Calculated properties

compound  system  method  remark  shortest bond length Hf-N [Å]  longest bond length Hf-N [Å]  shortest bond length Hf-C [Å]  longest bond length Hf-C [Å]  shortest bond length Hf-O (to the surface) [Å]  longest bond length Hf-O (to the surface) [Å]
pristine monoclinic HfO2(001)  Hf atom (bonded to 3 N and 5 C, and to 2 O of the surface) of intact adsorbed HfCp(NMe2)3, θ = 0.95 nm⁻²  r2SCAN+rVV10  the surface is metastable, as it has a lower form; partly dissociated, with a bond stretched by over 18%; a bond of the surface opens  2.12  2.52  2.52  2.65  2.20  2.25